First-principles data

With rev-vdW-DF2, we obtain for the band of the antisymmetric C-H stretch of CH3 bonded to Si (6 modes per cell) at the reacting site after the step O-H* + SiMe3(OEt) → O-SiMe3* + EtOH on a-SiO2 surface at a coverage of 4.1 OH/nm² (cell covering 1.5 square nanometres) (remark: one small patch, and a learned potential made the glass; the product may have lower forms) a ⟨d⟩ of the stretching bonds of 1.102 Å.
Calculations on the band of the Si-H stretch of SiH bonded to Ge and two Si (one mode per cell) at the reacting site before the step SiH2Cl2(g) → SiH2Cl* + Cl* (at two bonded surface atoms (bare Ge and bare Ge)) on otherwise H-covered Si(110) (1.3 nm² cell) with PBEsol yield a ⟨d⟩ of the stretching bonds of 1.513 Å.